| Crystal | Space group | System | Theory | ⟨d(P–C)⟩ over 3 C neighbors of the defect P [Å] | d(B–P) at the defect [Å] | Total spin magnetic moment [μB] |
|---|---|---|---|---|---|---|
| 4H-SiC | P63mc | B on C's site next to P on Si's site, 4H polytype, charge 0, C3v symmetry | r²SCAN | 1.837 | 1.848 | 0 |